First-principles data

amorphous ZrO2 on amorphous Al2O3, O atom (bonded to 3 Zr at 2.07 to 2.15 Å; 2.0 Å from the defect's centre; 3.9 Å into the amorphous ZrO2 from the interface) at an O vacancy (charge +2; 5.7 Å into the amorphous ZrO2 from the interface) in a stack by PBEsol ΔSCF on HSE06 geometries (remark: atoms' shifts narrowly missed their lab check; one small model of the interface; includes a wider rearrangement of the stack) => ΔBE (O 1s, same atom, with defect minus without) 1.08 eV, initial-state part of the defect-induced O 1s BE shift (same atom, with vs. without the defect) 1.08 eV, final-state contribution to the O 1s core-level shift relative to the same atom without the defect 0.00 eV
monoclinic HfO2(010) between TiN(001) electrodes, O atom (bonded to 3 Hf at 2.10 to 2.45 Å and 1 La at 2.29 Å; bonded to the added La; 3.2 Å into the monoclinic HfO2(010) from the electrode's outer plane) at La on Ti's site (1.0 Å outside the electrode's outer plane) in a stack by r2SCAN ΔSCF (remark: atoms' shifts narrowly missed their lab check; one small model of the interface; the stack has a lower, rebuilt form; includes a wider rearrangement of the stack; the shift's zero is unsure by a few tenths of an eV) => O 1s core-level shift relative to the mean binding energy 3 to 5.5 Å from the metal in defect-free monoclinic HfO2(010) -0.53 eV
all-amorphous HfO2-on-Al2O3 stack, O atom (bonded to 3 Al at 1.74 to 1.88 Å; 2.5 Å from the defect's centre; 2.0 Å into the amorphous Al2O3 from the interface) at an O vacancy (charge +2; 0.1 Å into the amorphous Al2O3 from the interface) in a stack by HSE06 ΔSCF (remark: atoms' shifts narrowly missed their lab check; one small model of the interface; includes a wider rearrangement of the stack; atoms move off their sites; a lower structure may be missing) => ΔBE(O 1s) vs. the interior mean of defect-free amorphous Al2O3 0.63 eV
amorphous InGaZnO_x (In/Ga/Zn molar ratio 2/1/3), O atom (of a hydroxyl; neighbours Zn at 2.05 Å (which has 4 O), In at 2.16 Å (5 O), In at 2.51 Å (6 O); H at 0.988 Å; 0.99 Å from the defect) at two interstitial H from a split H2 (charge 0; as one H on metal and a hydroxyl; the metals nearest to either H are Zn at 1.7 Å, Zn at 1.8 Å, Zn at 2.2 Å, In at 2.6 Å and In at 2.8 Å) by r2SCAN ΔSCF (remark: a learned potential made the glass) => O 1s binding energy relative to the average for oxygen in the defect-free film 1.51 eV
amorphous Ga-Zn oxide (Ga:Zn = 1:1), O atom (neighbours Ga at 1.82 Å (which has 4 O), Zn at 1.89 Å (3 O), Ga at 1.91 Å (4 O); 2.81 Å from the defect) at an O vacancy (charge 0; the missing O was bonded to 2 Ga and 1 Zn; nearest metals Zn at 1.4 Å, Ga at 1.7 Å, Ga at 3.0 Å, Ga at 3.1 Å and Ga at 3.4 Å) by r2SCAN ΔSCF (remark: not checked against measurements; a learned potential made the glass) => O 1s binding energy relative to the average for oxygen in the defect-free film 0.48 eV
Si4O5N2 on Si(001), O atom (bonded to 2 Si at 1.63 to 1.64 Å with an angle of 130°; 0.2 Å from the defect's centre; 3.2 Å into the amorphous Si4O5N2 from the interface) at an N vacancy (charge 0; spin moment 1 μB; 3.0 Å into the amorphous Si4O5N2 from the interface) in a stack by PBEsol ΔSCF on HSE06 geometries (remark: atoms' shifts narrowly missed their lab check; one small model of the interface; the mean of any spin-split line; atoms move off their sites) => ΔBE (O 1s, same atom, with defect minus without) 0.25 eV
HfO2/SiO2/Si(110), O atom (bonded to 3 Hf at 2.01 to 2.15 Å; 1.7 Å from the defect's centre; 0.8 Å into the amorphous HfO2 from the SiO2/HfO2 interface nearest the channel's upper face) at an O vacancy (charge +2; 0.6 Å into the amorphous SiO2 from the SiO2/HfO2 interface nearest the channel's upper face) in a stack by r2SCAN ΔSCF on HSE06 geometries (remark: atoms' shifts narrowly missed their lab check; one small model of the interface; includes a wider rearrangement of the stack; a final state kept from drawing electrons into an empty level; includes this model's interface dipole) => ΔE_B(O 1s) relative to the average inside the defect-free amorphous SiO2 on the upper channel surface -0.67 eV
hydroxylated (0001) slab of hexagonal La2O3 (OH coverage: 10.0 nm⁻²), O atom (bonded to H and C, and to La of the surface; donating an H bond to O) of intact adsorbed MeOH, surface coverage 0.83 nm⁻² by r2SCAN ΔSCF on r2SCAN+rVV10 geometries (remark: its lab check passed, but had no case like this; one of several forms of this termination; the surface is metastable, as it has a lower form; the substrate's O line converged slowly; a bond of the surface opens; a little less sure, as it converged slowly) => oxygen 1s core-electron binding energy shift (ΔCEBE) from the same level in the substrate 4.30 eV, final-state component of the O 1s CLS (referenced to the substrate line) 1.91 eV
SiO2/Si(110) interface, O atom (bonded to 1 B at 1.35 Å and 1 Si at 1.60 Å with an angle of 151°; bonded to the added B; 4.2 Å into the amorphous SiO2 from the interface) at a Si dangling bond (backed by three O) with B in place of the Si (charge 0; 4.1 Å into the amorphous SiO2 from the interface) in a stack by HSE06 ΔSCF (remark: atoms' shifts narrowly missed their lab check; one small model of the interface) => ΔBE (O 1s, same atom, with defect minus without) 0.26 eV
amorphous Al2O3 surface with OH at an areal density of 7.2 nm⁻², O atom (bonded to C and Hf, and to Al of the surface) of intact adsorbed Hf(OtBu)4, surface coverage 0.45 nm⁻² by r2SCAN ΔSCF on r2SCAN+rVV10 geometries (remark: not checked against measurements; one small patch, and a learned potential made the glass; the surface is metastable, as it has a lower form; partly dissociated, with a bond stretched by over 18%; a bond of the surface opens) => core-level O 1s binding-energy shift (relative to O bonded to C and Hf in gaseous Hf(OtBu)4) 0.10 eV, initial-state part of the O 1s shift (relative to O bonded to C and Hf in gaseous Hf(OtBu)4) 0.59 eV, final-state (screening) part of the O 1s shift (relative to O bonded to C and Hf in gaseous Hf(OtBu)4) -0.49 eV
amorphous indium-zinc oxide (2:1 In:Zn), O atom (neighbours Zn at 1.87 Å (which has 4 O), Zn at 1.90 Å (4 O), Zn at 1.92 Å (4 O); 3.44 Å from the defect) at an O vacancy holding one H (charge -1; as H on metal; the missing O was bonded to 3 In; nearest metals In at 1.8 Å, In at 2.0 Å, In at 3.0 Å, In at 3.5 Å and Zn at 3.5 Å) by r2SCAN ΔSCF (remark: not checked against measurements; a learned potential made the glass; it may ionize in a larger cell; metals trap two of the electrons, and in HSE06 such forms are almost never as stable as charge +1; includes a lasting rearrangement of the glass; without the cell's charged background, about 0.2 eV higher per unit of positive charge) => O 1s binding energy relative to the average for oxygen in the defect-free film -0.55 eV
4H-SiC [P6_3mc], Sc–O defect pair (Sc(Si)–O(i)), 4H polytype, charge -1, on the Si site with 4 C at 1.88 to 1.89 Å and the C site with 4 Si at 1.89 Å, atom: O with 1 C at 1.41 Å, 1 Si at 1.61 Å and 1 Sc at 2.00 Å, part of the defect by r2SCAN ΔSCF (remark: such values missed their lab check) => ΔE_B(O 1s) relative to O_C (q = +2) -2.50 eV, O 1s initial-state CLS vs. O_C (q = +2) -3.39 eV, final-state relaxation contribution to the O 1s BE shift (reference: O on the C sublattice at charge +2) 0.89 eV